| compound | symmetry | case | theory | remark | result | expt. |
|---|---|---|---|---|---|---|
| Ta2ReRu(110) | #225 | 9.0 Å film | DFT-PBE | - | mean distance to the nearest neighbour 2.686 Å; distance between the film's outermost nuclei 6.782 Å; shortest distance between two atoms 2.615 Å | - |
| FeCoNi(001) | #10 | 6.1 Å film | DFT-PBE | - | net magnetic moment 1.73 μB per atom | - |
| ordered CdS0.5Se0.5 | #156 | substitutional arsenic impurity at the selenium site, under -2.4% of biaxial strain in the (0001) plane, 11.1% As | r2SCAN0 | - | theoretical gap between filled and empty levels 1.346 eV; net spin moment of the cell 1 μB; largest spin moment on one atom 0.280 μB | - |
| PtS2 | #164 | ultrathin sheet, 1 layer | PW91 | - | theoretical smallest direct gap 1.913 eV | - |
| TiCuAl3(11-20) | #156 | 4.2 Å film | DFT-PBEsol | - | surface energy 1.41 J/m² | - |
| W2MoN3(11-20) | #187 | 4.3 Å film | DFT-PBE | - | density of states within about 0.2 eV of the Fermi level 0.627 states/eV per atom | - |
| AgAl3 | #166 | - | PET-OMat-S (machine-learned potential) | - | volume 16.7 Å³ per atom | - |
| B1 LaP(001) | - | 12.0 Å film | LDA+SOC | doubtful: it includes the strain energy of another functional's geometry | surface energy 0.76 J/m² | - |
| fct PtFe(110) | - | 7.6 Å film | DFT-PBEsol | - | work function 5.07 eV | - |
| β-tin-type InSb | - | - | DFT-PBE | doubtful: it includes the strain energy of another functional's geometry | formation energy 0.01 eV per atom | InSb (F-43m): formation enthalpy -7.44 kcal/mol, or -0.161 eV/atom (298 K) |
| ordered AlP0.2As0.8 | #160 | substitutional germanium impurity at the phosphorus site, 1 in 4 | DFT-PBE | - | lattice constant a 4.029 Å; lattice constant c 49.51 Å; mean distance from the doped site to its 4 nearest neighbours 2.491 Å; change in volume per atom 0.896 % | - |
| AuCu4 | #166 | - | EAM (force field) | - | volume 12.7 Å³ per atom | - |